PBEsol gives Si: the Si(001) surface with 1 As, 1 P and 4 H added, structure 20c1b9 an energy change from the start of 0.02 eV.